Calculated properties

Task: estimate the r2SCAN+rVV10 result for Ta3W3Ru2 in #71.
Answer: density of states within about 0.2 eV of the Fermi level 0.964 states/eV per atom

Task: estimate the DFT-PBEsol result for IrCo3 in #44.
Answer: density of states within about 0.2 eV of the Fermi level 1.115 states/eV per atom, mean Fermi velocity 2.721 10⁵ m/s, spin polarisation near the Fermi level -12.65 % and largest spin moment on one atom 1.658 μB